Computed values

* w-AlN:Lu with Lu at 33.3% of cation sites, (0001) film, ε$_{xx}$ = ε$_{yy}$ = +3%, single SQS cell (Al$_{32}$Lu$_{16}$N$_{48}$): r2SCAN+rVV10 (remark: not checked against measurements) longitudinal acoustic velocity along c (open circuit) 6.46 km/s
* isolated neutral F–Ne diatomic system, lowest-energy state found, classical scattering from the repulsive branch, as a function of c.m. collision energy: scalar-relativistic LDA (remark: not checked against measurements) momentum-transfer cross section at 100 eV 1.59 Å², momentum-transfer cross section at 300 eV 0.854 Å², momentum-transfer cross section at 1000 eV 0.381 Å², momentum-transfer cross section at 3000 eV 0.142 Å²
* CuAu-I ordered InGaAs2 (space group P-4m2), vacancy of As next to interstitial H, In and Ga in alternate (001) planes (the real alloy is mostly random), charge 0: r2SCAN (remark: such values missed their lab check, which had only other elements; one k-point can split like atoms by about 0.3 eV) Ga 2p initial-state CLS (binding-energy scale, perfect-crystal reference) of one atom at a distance of 2.1 Å from the defect centre -0.80 eV, In 3d ΔBE (initial state, defective minus perfect crystal, 2-atom average at 2.4 Å from the defect center) 0.23 eV, Ga 2p initial-state CLS (binding-energy scale, perfect-crystal reference) of one atom at a distance of 3.3 Å from the defect centre 0.53 eV, Ga 2p initial-state CLS (binding-energy scale, perfect-crystal reference) of one atom at a distance of 4.5 Å from the defect centre 0.00 eV, Ga 2p initial-state CLS (binding-energy scale, perfect-crystal reference) of one atom at a distance of 5.1 Å from the defect centre -0.16 eV
* an N vacancy near the interface of Si3N4 on Si(111), 2.2 Å into the amorphous Si3N4 from interface 2, at a site bonded to 3 Si: r2SCAN (remark: one site in one model; shallow levels aren't counted) most stable defect charge state with the Fermi energy at the top of the silicon valence band 1 e, stable charge q with the Fermi energy at the bottom of the Si conduction band -1 e
* the first transition state in the aqueous oxidation of the Ge-Si bond of GeH(SiH3)(OH)-SiH3 (a cluster model of SiGe) by peracetic acid, 3 further explicit waters, etchant at 1 mol/L, multistep oxidation; at this point: Si-O forms: ωB97M-V/SMD//B3LYP-D4 Wiberg bond index of the Ge–Si bond to the leaving group 0.97, IAO partial charge of the central Ge 0.46 e, IAO partial charge of the leaving silicon atom 0.45 e
* individual Ne atom on a suspended, defect-free hexagonal bilayer SiO$_{2}$ membrane, at the saddle point for passage through the sheet: r2SCAN+rVV10 distance from the centre plane of the sheet 2.10 angstrom, atoms-in-molecules (Bader) charge of the neon atom -0.03 e, minimum Ne(guest)–O(sheet) distance 2.65 angstrom, minimum Ne(guest)–Si(sheet) distance 3.08 angstrom, pore expansion (mean in-plane displacement of the nearest atoms away from the guest) 0.02 angstrom, maximum atomic displacement Δr$_{max}$ within the membrane 0.04 angstrom
* isolated neutral Sb–Re diatomic system, lowest state found, referenced to the free atoms: scalar-relativistic MP2 (remark: not checked against measurements) E$_{int}$ at R = 0.45 Å 5778.5 eV, E$_{int}$ at R = 1 Å 296.0 eV
* Zr-substituted wurtzite Al$_{0.75}$Sc$_{0.25}$N (cation-site fraction 6.25%) with compensating cation vacancies (cation-site fraction 2.08%), zero stress, one Al$_{32}$Sc$_{12}$Zr$_{3}$N$_{48}$ special quasirandom structure (SQS): r2SCAN+rVV10 (remark: this method missed its lab check) high-frequency dielectric constant perpendicular to the c axis 5.04, ε∞ (E ∥ c) 5.32
* monoclinic HfO2(010) between TiN(001) electrodes with 7.5 more O per nm², Hf atom (bonded to 8 O at 2.08 to 2.38 Å; 3.2 Å into the monoclinic HfO2(010) from the electrode's outer plane) in a stack: PBEsol ΔSCF on r2SCAN geometries (remark: atoms' shifts narrowly missed their lab check; one small model of the interface; the oxide's binding energies are probably too high) Hf 4f binding-energy shift from gaseous HfF$_{4}$ (Fermi-level reference for the solid, vacuum-level reference for the gas) -8.52 eV
* isolated neutral S–Ti diatomic system, energies in the center-of-mass system, collision at zero impact parameter, lowest state found: scalar-relativistic ωB97M-V (remark: not checked against measurements) closest-approach distance at 1 eV 1.586 angstrom, closest-approach distance at 3 eV 1.527 angstrom, closest-approach distance at 10 eV 1.391 angstrom, closest-approach distance at 30 eV 1.189 angstrom, closest-approach distance at 100 eV 0.927 angstrom, closest-approach distance at 300 eV 0.699 angstrom
* HfO2 (space group P21/c), baddeleyite structure, axes a < b < c, β = 100°, in biaxial tension in (100), equal strains in the plane, free along its normal: r2SCAN change in volume when biaxially strained by 5.2% 7.2 %, change in volume when biaxially strained by 5.5% 16.2 %, change in volume when biaxially strained by 6% 17.1 %
* the reaction Ru(C2H5)Cp(CO)2* + H* → RuCp(CO)2* + C2H6* on Ru(0001): harmonic transition-state theory on optB88-vdW//rev-vdW-DF2 (remark: the same calculation in rev-vdW-DF2 missed its lab check on barriers) 200 °C forward rate constant per site at unit coverages, log10(k/s⁻¹) 1.8, 300 °C forward rate constant per site at unit coverages, log10(k/s⁻¹) 3.8, 400 °C forward rate constant per site at unit coverages, log10(k/s⁻¹) 5.3, log10 of the site-normalized backward rate constant in s⁻¹ at unit coverages, 300 °C -5.8